First-principles data

Crystal, Symmetry, Functional, Remark, Result, expt.
InTaS2, "P6_3/mmc, no. 194", DFT-r2SCAN, -, degree of current spin polarization (negative when minority-spin dominated) 0.0 %, -
RbNaSiO3, "P2_1, no. 4", r2SCAN+rVV10, -, energy above the convex hull of competing phases 11 meV/atom, -
Na2TeO3 (sodium tellurite), "Cc, no. 9", DFT-r2SCAN, -, ΔEf -1.61 eV/atom, Na2TeO3 (P21/c): formation enthalpy = -1003 kJ/mol
cubic rubidium lead trichloride, -, r2SCAN+rVV10, -, ΔEf -1.73 eV/atom, -
Ca8Si19O40F12, P1, DFT-r2SCAN, -, theoretical direct gap Eg^dir 4.27 eV, -
In2Ta4O11, R-3c, DFT-r2SCAN, -, ρ 8.75 g/cm³; energy above the convex hull of competing phases 50 meV/atom; cohesive energy 6.68 eV/atom, -
inverse perovskite strontium lithium hydride, -, G0W0 with the Bethe-Salpeter equation (from r2SCAN), "estimated for the indirect exciton, with the direct one at 4.93 eV", theoretical G0W0+BSE optical gap 3.73 eV, -
Li2MnF5, "C2/c, no. 15", r2SCAN+U, -, maximum atomic magnetic moment μ_max 3.29 μB; Js 0.00 T; ferromagnetic stabilization energy relative to the lowest competing magnetic order -9 meV per magnetic atom, -